According to LDA, Pca2_1 HfO<sub>2</sub>:Si with 6.25% Si on the cation sublattice and 1.56% uncompensated O vacancies on the O sublattice (stress-free, one quasi-random Hf30Si2O63 cell) (remark: not checked against measurements) has a K<sub>VRH</sub> of 222 GPa and a Hill-averaged shear modulus of 103 GPa.